formula; system; theory; remark; reaction barrier from the adsorbed state [eV]
clean TiN(100) surface; "reaction RuCp2 → C10H9Ru* + H* (by C-H scission, on the surface's metal atoms; RuCp2 = bis(cyclopentadienyl)ruthenium) at a full inhibitor layer of 3-hexyne (bound by hexyne → C6H9* + ½ H2; 2.8 per nm²), 1.78 nm² cell"; optB88-vdW//r2SCAN+rVV10; "not checked against measurements; a higher saddle may lie on the way; an unconfirmed saddle; its electronic state is in doubt"; 2.98